Calculated properties

According to r²SCAN+rVV10, the NH adsorption complex on clean Rh(111) (1.01 intact molecules per nm²) has a deformation energy of the surface of 0.21 eV, a deformation energy of the adsorbate of 0.01 eV, an interaction energy of the deformed adsorbate and surface of -4.88 eV, a nonlocal dispersion term of the adsorption energy of -0.15 eV, a zero-point energy change on adsorption of 0.19 eV and a highest harmonic wavenumber of the adsorbate of 3456 cm-1.